Simulation summary

crystal & space group & case & theory & remark & result \\
\hline
C-type Sc$_2$O$_3$ & - & sodium-for-scandium substitution, lattice site of multiplicity 8 and Wyckoff letter a, bonded to 6 O, bond lengths averaging 2.12 Å & DD-RSH-CAM & - & distance from the Na atom to its nearest neighbour, O (charge -2) 2.32 Å; displacement of the Na atom from the lattice site (charge -2) 0.00 Å \\
sinoite (disilicon dinitride oxide) & - & sodium interstitial ($\mathrm{Na_{i}}$) & DD-RSH-CAM & this charge state isn't settled & distance from the Na atom to its nearest neighbour, O (charge -1) 2.32 Å \\
ZrSiO4 & I41/amd & Na on Zr's site & r2SCAN & - & distance from the Na atom to its nearest neighbour, O (charge -3) 2.22 Å; displacement of the Na atom from the lattice site (charge -3) 0.00 Å \\
hafnium silicate & I4$_1$/amd, No. 141 & sodium dopant on a silicon site (NaSi) & DD-RSH-CAM & - & distance from the Na atom to its nearest neighbour, O (charge 0) 1.95 Å; displacement of the Na atom from the lattice site (charge 0) 1.45 Å; distance from the Na atom to its nearest neighbour, O (charge -2) 1.95 Å; displacement of the Na atom from the lattice site (charge -2) 0.20 Å; distance from the Na atom to its nearest neighbour, O (charge -3) 1.95 Å; displacement of the Na atom from the lattice site (charge -3) 0.01 Å \\
tetragonal perovskite barium titanate & - & sodium dopant on a titanium site (NaTi) & DD-RSH-CAM & the perfect host is probably unstable at 0 K & distance from the Na atom to its nearest neighbour, O (charge +1) 2.21 Å; displacement of the Na atom from the lattice site (charge +1) 0.13 Å \\